crystal; symmetry; case; theory; density of states within about 0.2 eV of the Fermi level [states/eV per atom]
Zr4IrGa; I422; (100) facet, 9.9 Å film; r2SCAN-L; 1.108
ZrTiSe2Te2; P2/m; 2D form, 2 layers; HSE06+D3(BJ); 0.121
Sc2HfGa; -; (110) thin film, about 9 Å thick (on the ordered crystal's own axes), with In for the outermost Ga; vdW-DF3-opt2; 1.371
VWRu; P4/nmm; -; r2SCAN meta-GGA; 0.629
ScZrBi; -; (001) film, about 8 Å thick (on the ordered crystal's own axes), with Li for the outermost Sc; HSE12s; 0.741
CuPtSb; F-43m; (110) surface, 10.7 Å film; r2SCAN+SOC; 0.526
MgAuSb; -; (110) thin film, about 11 Å thick (on the ordered crystal's own axes), with Cd for the outermost Mg; vdW-DF2; 0.238
MgAg4Al2; R-3m; (0001) facet, 13.9 Å film; v2-sregTM; 0.277